First-principles data

Task: estimate the SevenNet-0+D3(BJ) (machine-learned potential) result for Cu2Cs2Cl3Br3 [Cm].
Answer: heat of formation -1.20 eV per atom

Q: What does DFT (PBE) give for WHfSi4 [P2/c]?
A: The heat of formation is -0.35 eV per atom.

Q: What does DFT (PBE) give for MgGePSb [R3m]?
A: The heat of formation is 0.07 eV per atom.

Task: estimate the DFT (PBEsol) result for WSnO5 [Pm].
Answer: heat of formation -1.85 eV per atom

Q: What does PBE+D3(BJ) give for Hf5S8Se2 [P-3m1]?
A: The heat of formation is -1.62 eV per atom.

Task: estimate the DFT (r2SCAN) result for Zn2SSe [P-4m2].
Answer: heat of formation -0.90 eV per atom

Task: estimate the DFT (PBEsol) result for HfSi2N4 [I-42d] (remark: doubtful: it includes the strain energy of another functional's geometry).
Answer: heat of formation -1.46 eV per atom

Task: estimate the DFT (r2SCAN) result for SnNi2Sc2 [P4/mbm] (remark: doubtful: it includes the strain energy of another functional's geometry).
Answer: heat of formation -0.61 eV per atom